DFT results

Calculations on Cu2Co2TeO6 (C2/m) with MACE-MPA-0 (machine-learned potential) yield an incompressibility of 77 GPa.